DFT results

At the r²SCAN+rVV10 level, AlN(10-10), with one NH2 on each top Al and one H on each top N, after adsorbing 1.1 HCl per nm² (periodic surface cell, 0.93 nm² in area) (remark: from a provisional projection) shows a mean H-N ICOHP (added H bonded to 1 N) of -8.73 eV and a mean H-N bond order ICOBI (added H bonded to 1 N) of 0.78.